* Ga3Al5N7Sb in P3m1, trigonal: PBEsol ΔE_f -1.01 eV atom⁻¹
* Y3O4Br in P4/mmm, tetragonal: LDA ΔE_f -3.61 eV atom⁻¹
* ordered Sn0.5Si0.125Ge0.375 in Pmm2, orthorhombic: PET-MAD-S 1.6 (machine-learned potential) ΔE_f 0.09 eV atom⁻¹
* CsLaOTe in R3m, rhombohedral: SevenNet-0 (machine-learned potential) ΔE_f -1.95 eV atom⁻¹
* ordered TaTiS3Te0.5Se0.5 in Cm, monoclinic: HSE06 ΔE_f -1.19 eV atom⁻¹
* Sc3HfCo4 in Pmmm, orthorhombic: MACE-MPA-0 (machine-learned potential) ΔE_f -0.39 eV atom⁻¹
* Pt3AgIn2 in P4/mmm, tetragonal: r²SCAN ΔE_f -0.34 eV atom⁻¹
* NbRhCoCu in F-43m: r2SCAN-L ΔE_f -0.16 eV atom⁻¹
* ordered TiS0.8Se1.2 in Cm, monoclinic, Cm-ordered, unlike-pair fraction 50%: r2SCAN+D3(BJ) ΔE_f -1.41 eV atom⁻¹
* Sc4TiNi5 in P4/mmm: MACE-MPA-0 (machine-learned potential) ΔE_f -0.47 eV atom⁻¹
* MgTaPt2 in Fm-3m: r²SCAN ΔE_f -0.67 eV atom⁻¹
* LiAgSr2Te2F2 in P-4m2, tetragonal: PET-MAD-S 1.6 (machine-learned potential) ΔE_f -2.38 eV atom⁻¹